{"compound": "rock-salt YSb", "space_group": "Fm-3m", "system": "(001) surface, 18.4 Å film", "method": "r2SCAN+rVV10", "E_vac − E_F [eV]": 4.3}